DFT results

| Formula | Functional | Remark | Hole barrier [eV] |
|---|---|---|---|
| largely disordered BaTi on amorphous HfO2 with 2 O/nm² between them | r2SCAN with HSE06 band edges | a learned potential made the glass; doubtful | 4.614 |
| crystalline V3ZrN4 gate electrode on amorphous Al2O3 | r2SCAN with HSE06 band edges | a learned potential made the glass; doubtful | 4.881 |
| W3Ta gate electrode on amorphous HfO2 | r2SCAN with HSE06 band edges | a learned potential made the glass; doubtful | 4.06 |
| Ba3W on amorphous Al2O3 | r2SCAN with HSE06 band edges | a learned potential made the glass; doubtful | 5.064 |
| Hf3Ir gate electrode on amorphous ZrO2 | r2SCAN with HSE06 band edges | a learned potential made the glass; doubtful | 4.259 |
| largely disordered La3Hf gate electrode on amorphous ZrO2, interfacial oxygen 2 nm⁻² | r2SCAN with HSE06 band edges | a learned potential made the glass; doubtful | 4.364 |
| crystalline Ag3W gate electrode on amorphous Al2O3, interfacial oxygen 2 nm⁻² | r2SCAN with HSE06 band edges | a learned potential made the glass; doubtful | 3.735 |
| crystalline Nb3MoC4 gate electrode on amorphous ZrO2, interfacial oxygen 2 nm⁻² | r2SCAN with HSE06 band edges | a learned potential made the glass; doubtful | 3.067 |
| crystalline NbZrN2 on amorphous HfO2 with 7 O/nm² between them | r2SCAN with HSE06 band edges | a learned potential made the glass; doubtful | 3.194 |
| crystalline TaTiC2 on amorphous ZrO2 with 7 O/nm² between them | r2SCAN with HSE06 band edges | a learned potential made the glass; doubtful | 4.054 |
| Nb3Ta gate electrode on amorphous SiO2 | r2SCAN with HSE06 band edges | a learned potential made the glass; doubtful | 5.338 |
| 4H-SiC/amorphous Be0.9Mg0.1O interface | r2SCAN with hybrid band edges | a learned potential made the glass | 2.696 |
| amorphous Be0.6Nb0.4O1.6 on GaN | r2SCAN with hybrid band edges | a learned potential made the glass | 1.421 |
| BiNi gate electrode on amorphous SiO2 | r2SCAN with HSE06 band edges | a learned potential made the glass; doubtful | 5.164 |
| crystalline Nb3AlN4 gate electrode on amorphous Al2O3, interfacial oxygen 2 nm⁻² | r2SCAN with HSE06 band edges | a learned potential made the glass; doubtful | 4.345 |
| PdTi gate electrode on amorphous Al2O3 | r2SCAN with HSE06 band edges | a learned potential made the glass; doubtful | 4.368 |